Computed values

- HfO₂(001) (monoclinic, clean surface), surface Hf atom (bonded to 5 O, and to C of the adsorbate; 0.8 Å below the adsorbate-free surface's top heavy atom) beside intact adsorbed SiMe4, θ = 0.95 nm⁻²: r2SCAN on r2SCAN+rVV10 geometries (remark: the surface is metastable, as it has a lower form) ground-state partial charge on Hf from Bader analysis 2.59 e, final-state partial charge on Hf from Bader analysis, including the charge of the core hole 2.70 e